[DFT-r2SCAN] orthorhombic Pd3S (#63): shear modulus = 42 GPa, Young's modulus = 114 GPa
[DFT-r2SCAN] La2Bi2O7 (Fd-3m): volume = 15.8 Å³/atom
[DFT-PBEsol] orthorhombic Co2Ni6Zn (#71): phonon-limited resistivity at 300 K along the best direction = 3.03 μΩ cm, mean spin polarisation of a current that phonons alone scatter = 94 %, size of the mean spin polarisation of a current that phonons alone scatter = 94 %, largest spin polarisation along any direction of a current that phonons alone scatter = 96 %
[Meep, on r²SCAN] cubic Au2HfSc (#225), gap: HSE06, wavelength: 248, period: 100, width: 30, height: 150: wire-grid extinction ratio at 248 nm = 38.5 dB, wire-grid transmittance at 248 nm = 43 %